Computed values

The (101) surface of L10 AuCu (P4/mmm) (15.5 Å film) was studied in WC (remark: doubtful: it includes the strain energy of another functional's geometry), where its surface energy equals 1.45 J/m2.
Within r2SCAN, an Ag₃Sn₄(001) slab (C2/m) (16.6-Å-thick slab) is found to have a surface energy of 0.60 J/m2.
Within PET-OMat-S (machine-learned potential), the (101) surface of Pt4Pd5Ge4 (I4/m) (7.4 Å film) is found to have a surface energy of 0.94 J/m2.
Within PET-MAD-S 1.6 (machine-learned potential), an ordered Hf₀.₂₅Zr₀.₅Ti₀.₂₅N(112̄0) slab (P3m1) (7.7-Å-thick slab) is found to have a surface energy of 2.59 J/m2.
Within r2SCAN, an ordered In₀.₄Ga₀.₆P₀.₈As₀.₂(010) slab (Cm) (8.0-Å-thick slab) is found to have a surface energy of 0.72 J/m2.
Within PBEsol, a V₂MoAu(110) slab (P4/mmm) (8.8-Å-thick slab) is found to have a surface energy of 2.24 J/m2.
a MgYTl(101̄0) slab (P6̄2m) (19.4-Å-thick slab) was studied in vdW-DF-C09 (remark: doubtful: it includes the strain energy of another functional's geometry), where its surface energy equals 1.47 J/m2.
The (100) surface of BaIrGe (P4/nmm) (8.4 Å film) was studied in PBEsol, where its surface energy equals 0.82 J/m2.
Within SevenNet-0 (machine-learned potential), a La₂Zr₂O₅Te₂(101) slab (I4/mmm) (12.2-Å-thick slab) is found to have a surface energy of 0.50 J/m2.
Within PBEsol, a Ga₂Al₂BAs₅(112̄0) slab (R3m) (7.8-Å-thick slab) is found to have a surface energy of 0.62 J/m2.
a Ni₂Cu(001) slab (C2/c) (4.0-Å-thick slab) was studied in r²SCAN+rVV10 (remark: doubtful: it includes the strain energy of another functional's geometry), where its surface energy equals 2.11 J/m2.
Within HSE06, an Ag₂HgGeS₃Se(010) slab (Cm) (7.9-Å-thick slab) is found to have a surface energy of 0.25 J/m2.
Within EAM (force field), an Au₆Cu₇(101̄1) slab (R3̄m) (4.2-Å-thick slab) is found to have a surface energy of 1.58 J/m2.
an IrNi₃(110) slab (P4/mmm) (7.3-Å-thick slab) was studied in PBEsol, where its surface energy equals 2.75 J/m2.
Within SevenNet-0 (machine-learned potential), a PdZn₈(110) slab (I4/mmm) (11.5-Å-thick slab) is found to have a surface energy of 0.77 J/m2.
a Cr₂Al(101̄0) slab (P3̄m1) (7.0-Å-thick slab) was studied in HISS (remark: doubtful: it includes the strain energy of another functional's geometry), where its surface energy equals 3.77 J/m2.